First-principles data

bare (100) face of TiN, reaction WF6 → WF5* + F* at a full inhibitor layer of acetylacetone (enol) (bound by Hacac → C5H7O2* + ½ H2; 3.4 per nm²), less one molecule per cell,, 1.78 nm² cell | r2SCAN+rVV10 | QTAIM charge of the reacting Ti atom at the transition state: 2.01 e | QTAIM charge of the reacting W atom at the transition state: 2.83 e | QTAIM charge of the reacting F atom at the transition state: -0.72 e